Compound, System, Functional, Remark, Result
the reaction Ir(C2H4)2(Cp)* → Ir(C2H4)(Cp)* + C2H4* on Ir(111) precovered with 1.9 (Cp) per nm², 1.61 nm² cell, optB88-vdW//rev-vdW-DF2, "the same calculation in rev-vdW-DF2 missed its lab check on clean surfaces' barriers; the layer has a lower arrangement that the search missed; the barrier may be too high, as the path starts above the reactants' lowest state", activation barrier from the adsorbed reactant 1.29 eV; energy of the transition state relative to the gas-phase reactant 0.07 eV
pristine GaN (10-10) facet, "N atom (bonded to H and 2 C, and to Ga of the surface; donating an H bond to N) of intact adsorbed HNMe2, θ = 1.01 nm⁻²", HSE06 ΔSCF on r²SCAN+rVV10 geometries, "its lab check passed, but had no case like this", "core-level N 1s binding energy (from the vacuum level of the adsorbate-free surface, calibrated to one measured line) 405.35 eV; core-level N 1s binding-energy shift (relative to the substrate's own line) 3.57 eV"